Computed values

r2SCAN molecular dynamics run on initially clean Mo(100) with 7.6 S atoms added per nm², recoil ejection of MoS from the surface, MoS kicked as a unit along the outward surface normal, shared ligands included, bound by 9 Mo-Mo, 3 Mo-S and 4 S-Mo bonds, Mo 1.25 Å below the topmost atom, 0.79 nm² supercell, T = 0 K, one 10.25 eV recoil trajectory finished: sum of the sphere-projected local magnetic moments on the MoS at 145.3 fs = 2.97 μB, sum of the sphere-projected local magnetic moments on the MoS at 181.69 fs = 3.22 μB, sum of the sphere-projected local magnetic moments on the MoS at 223.14 fs = 3.19 μB